Simulation summary

RPA@r²SCAN run on Nb2Mn2Ni2AlGa (P-4m2) finished: NbMnNiAl–NbMnNiGa mixing energy (F-43m endmembers as reference) = 13.71 meV per atom